## CH₃C(O)CHC(CH₂)O adsorbed on the Al/Cu-terminated (001) surface of η2-CuAl, indexed with b < c < a
optB88-vdW//rev-vdW-DF2 results
remark: the same calculation in rev-vdW-DF2 missed its lab check
energy of formation from CH₄(g), H₂O(g) and H₂(g): 2.36 eV

## Ga vacancy near the interface of SiO₂ on the polar faces of GaN, 0.6 Å into the GaN from interface 1, the Ga face, (0001), of GaN against SiO2, at a site bonded to 3 N + 1 O, Fermi level at the VBM of GaN, against α-Ga
DFT-HSE06 results
remark: one site in one model; a nearby site is lower; a lower state of another sort isn't counted; includes a wider rearrangement of the stack; a hybrid's energy for a metal is a doubtful reference; not checked against measurements
formation energy of the defect with charge q = -1: 8.96 eV
formation energy of the defect with charge q = -3: 13.92 eV

## H_i near SiO₂ on polar-face 4H-SiC (model 3), 3.1 Å into the amorphous SiO2 from interface 1, the Si face, (0001), of 4H-SiC against SiO2, bonded to 1 O at charge +1, bonded to 1 Si at charge -1, Fermi level at the VBM of 4H-SiC, against H2 molecules
DFT-HSE06 results
remark: one site in one model; its rebonding leaves an atom further out short of a bond; the defect moves or rebonds away from this site; not checked against measurements
formation energy of the defect with charge q = 0: 1.62 eV

## atomic N adsorbed on Ru(0001) precovered with 2.0 CH2CHCHCH2 per nm², 1.02 nm² cell
RPBE//rev-vdW-DF2 results
remark: the same calculation in rev-vdW-DF2 missed its lab check on clean surfaces
E_f (vs. NH₃(g), H₂(g)): 0.12 eV
shift in adsorption energy vs. the clean surface (positive if weaker): 0.07 eV